DFT results

- tetragonal Ag₂BaLi₂ (I4/mmm): r2SCAN+rVV10 formation energy -0.14 eV/atom
- orthorhombic Mn₈LiGe₃ (Imm2): r2SCAN density 6.64 g/cm³, cohesive energy 3.41 eV/atom, states at Fermi level 0.409 per eV per atom
- hexagonal NiPa₂P₂ (P6₃/mmc): r2SCAN magnetic moment 0.00 μB/atom
- monoclinic Mn₃Cu₂O₈ (C2/m): r2SCAN largest atomic moment 3.14 μB, magnetisation 0.57 T, size of the spin polarisation at Fermi level 100 %, lead of parallel spins over the best other order -46.2 meV per magnetic atom
- CsLiMn2As2 (Pmmn): r2SCAN+rVV10 magnetic moment 0.00 μB/atom
- triclinic Zn₃S₂O₁₁Te (P1): r2SCAN formation energy -1.45 eV/atom
- monoclinic BaSb₂ (P2₁/m): r2SCAN+rVV10 magnetic moment 0.00 μB/atom
- hexagonal Co₁₀YLu (P6/mmm): PBE volume 13.7 Å³/atom